* bare cubic TaN(100), distorted, reaction SiMe3(NMe2) → SiMe3* + NMe2* (SiMe3(NMe2) = (dimethylamino)trimethylsilane), 1.54 nm² cell: r²SCAN+rVV10 (remark: the ideal slab's distortion is peculiar to this cell; the saddle may be that of another motion) Bader charge on the reacting Si atom in the transition state 2.95 e, Bader charge on the reacting N atom in the transition state -1.38 e
* H–Si(110) (every top-layer Si singly H-terminated), reaction Si-H* + HfCl4 → Si-Cl* + HfHCl3, 1.25 nm² cell: ωB97M-V//r²SCAN+rVV10 (remark: r2SCAN+rVV10 missed its lab check on barriers) activation barrier from the adsorbed state 1.50 eV, transition-state energy relative to the separated reactants 1.04 eV
* amorphous SiO2 with 4.1×10¹⁴ OH/cm², reaction O-H* + Ni(dmap)2 → O-Ni(dmap)* + Hdmap (Ni(dmap)2 = bis(1-dimethylamino-2-propoxo)nickel) at a full inhibitor layer of (dimethylamino)trimethylsilane (bound by SiMe3(NMe2) + H* → SiC3H9* + C2H7N; 2.8 per nm²), 1.45 nm² cell, gas at 10 Pa: transition-state theory on optB88-vdW//r²SCAN+rVV10 (remark: not checked against measurements; crowded by its periodic images; from a constrained structure, not a true saddle; its electronic state is in doubt; one patch of a glass that a learned potential made; the final products' energy is unknown; the slab has a lower form; with estimated vibrations) log10 of the net rate per site in s⁻¹ at 150 °C, for this reaction in the absence of competing ones -35.1, log10 of the net rate per site in s⁻¹ at 250 °C, for this reaction in the absence of competing ones -29.3, log10 of the net rate per site in s⁻¹ at 350 °C, for this reaction in the absence of competing ones -25.3
* bare (110) face of molybdenum, reaction C4H10N* + H2 → BuNH2 + H* at a full inhibitor layer of butylamine (bound by BuNH2 → C4H10N* + ½ H2; 5.9 per nm²), 1.54 nm² cell, gas at 10 Pa: transition-state theory on r²SCAN+rVV10 (remark: this method missed its lab check on layers' densities and losses) Arrhenius desorption energy E_des of the gaseous product, T = 250 °C 1.07 eV, log10 of the prefactor of desorption of the gaseous product in s⁻¹ at 250 °C 18.0, log10 of the first-order rate constant for desorption of the gaseous product in s⁻¹ at 250 °C 7.7
* amorphous Al2O3 with 7.2 OH per nm², carrying the product of Mo(MeCp)(CO)2(NO) → Mo(MeCp)(CO)(NO)* + CO, H2 adsorbed, 1.11 nm² cell: r²SCAN+rVV10 (remark: one patch of a glass that a learned potential made; the slab has a lower form) d_min(H_molecule–Al_surface) 3.09 Å, Bader net charge of the adsorbate 0.00 e
* hydroxylated m-ZrO2(-111), bridging OH coverage 4.5 nm⁻², reaction O-H* + Ru(C6H6)(chd) → O-Ru(chd)(C6H6·H)* (Ru(C6H6)(chd) = (benzene)(1,3-cyclohexadiene)ruthenium), 1.33 nm² cell, gas at 10 Pa: transition-state theory on HSE06-D3(BJ)//r²SCAN+rVV10 (remark: r2SCAN+rVV10 missed its lab check on sticking probabilities; a higher saddle may lie on the way; a lower path may exist; the product can fall back, so it assumes a further step that takes 1 s; with estimated vibrations) log10 of the net rate per site in s⁻¹ at 150 °C, for this reaction in the absence of competing ones -18.1, log10 of the net rate per site in s⁻¹ at 250 °C, for this reaction in the absence of competing ones -17.5, log10 of the net rate per site in s⁻¹ at 350 °C, for this reaction in the absence of competing ones -17.1, log10 of the net rate per site in s⁻¹ at 450 °C, for this reaction in the absence of competing ones -16.8
* hydroxylated monoclinic HfO2(-111), with 2.3 terminal OH and 2.3 bridging OH per nm², reaction O-H* + HfCl4 → O-HfCl3* + HCl at a full inhibitor layer of butanethiol (bound by BuSH + OH* → C4H9S* + H2O; 3.8 per nm²), 1.31 nm² cell: optB88-vdW//r²SCAN+rVV10 (remark: not checked against measurements; from a constrained structure, not a true saddle; the true top may be higher) transition-state energy relative to the separated reactants 0.47 eV, activation barrier from the adsorbed state 1.56 eV, E_TS(inhibited) − E_TS(uninhibited), each at its best site 2.64 eV
* bare (111) face of copper, H2O adsorbed on a full inhibitor layer of 1,2,4-triazole (bound by triazole → C2H2N3* + ½ H2; 5.4 per nm²), 1.48 nm² cell, gas at 10 Pa: transition-state theory on optB88-vdW//r²SCAN+rVV10 (remark: r2SCAN+rVV10 missed its lab check on layers' densities and losses; includes a rearrangement of the surface) log10 of the fractional coverage of physisorbed or chemisorbed intact molecules in equilibrium with the gas at 250 °C, not counting reactions -10.9